DFT results

With DFT (r2SCAN), we obtain for the (100) surface of Ga6Sn [P4/nbm] (8.6 Å film) a ⟨d$_{NN}$⟩ of 2.650 Å, a height difference between the highest and lowest nuclei in the film of 6.968 Å and a smallest interatomic separation of 2.554 Å.

With DFT (r2SCAN), we obtain for NaCl-type GaTe (0 0 1) (14.5 Å film) a ⟨d$_{NN}$⟩ of 2.882 Å, a height difference between the highest and lowest nuclei in the film of 12.43 Å and a smallest interatomic separation of 2.794 Å.